Computed values

Formula, Case, Method, Remark, ΔE_IS relative to a lone neutral passivated DB and H₂ gas [eV], ΔE of the final state (reference: passivated site alone at q = 0 and free H₂) [eV]
an N dangling bond (backed by two Si and one Ga) near the interface of Si3N4 on the polar faces of Al0.25Ga0.75N, "1.4 Å into the amorphous Si3N4 from interface 1, the metal face, (0001), of Al0.25Ga0.75N against Si3N4, total charge 0, reaction: N-H + H′2 → N-H′ + HH′", RPBE, one path at one site in one model; not checked against measurements, 0.84, 0.84